We ran MACE-MPA-0 (machine-learned potential) on NiRuSi2 (Cm) and found that its heat of formation is -0.50 eV atom⁻¹.